Simulation summary

* hydrogen interstitial near the interface between monoclinic ZrO2(001) and amorphous SiO2, 0.7 Å into the amorphous SiO2 from interface 1, bonded to 1 O at charge +1, bonded to 1 Si at charge -1: HISS (remark: one site in one model; its depth differs with its charge; the same calculation in HSE06 missed its lab check) transition level above valence band of monoclinic ZrO2 (+1/-1) 4.99 eV